Computed values

NbV<sub>2</sub> (space group P6<sub>3</sub>/mmc, hexagonal), (10-10) slab, 8.7 Å thick film by r²SCAN+SOC -> DOS near E<sub>F</sub> (about ±0.2 eV) 1.129 states/eV per atom
CCr<sub>2</sub>Rh<sub>2</sub>, (10-11) film, thickness: approx. 9 Å, indexing: ordered cell, substitution: Mo for outermost Cr by r²SCAN-L -> DOS near E<sub>F</sub> (about ±0.2 eV) 1.008 states/eV per atom
Ga<sub>2</sub>Mg<sub>3</sub>Pd<sub>3</sub> (space group Cmcm, orthorhombic), (001) slab, 19.6 Å thick film by HSE06 -> DOS near E<sub>F</sub> (about ±0.2 eV) 0.281 states/eV per atom
Au<sub>3</sub>Sb<sub>2</sub> (space group Ibam, orthorhombic) by r2SCAN -> DOS near E<sub>F</sub> (about ±0.2 eV) 0.394 states/eV per atom